Calculated properties

- Al(dmap)(CH3) adsorbed on Al/Cu-terminated θ-CuAl2(101), dmap: 1-dimethylamino-2-propoxide: rev-vdW-DF2 shortest interfacial Al–Cu bond, adsorbate Al to surface Cu 2.37 Å, shortest Al_ads–Al_surf distance 2.89 Å, shortest interfacial O–Al bond, adsorbate O to surface Al 1.88 Å, intramolecular Al–C bond length of the adsorbed species 1.98 Å, largest C-C bond length inside the adsorbate 1.54 Å, intramolecular Al–O bond length of the adsorbed species 1.90 Å